{"compound": "PaICl6", "space_group": "P-1, triclinic", "method": "r²SCAN+rVV10", "formation energy [eV/atom]": -1.65}